crystal & space group & system & functional & E_vac − E_VBM [eV] & experiment \\
\hline
(110)-oriented SiO₂ surface & C222₁, No. 20 & 12.9-Å-thick slab & PBE+D3(BJ) & 6.8 & SiO2 (amorphous): ionisation energy = 9.4 eV \\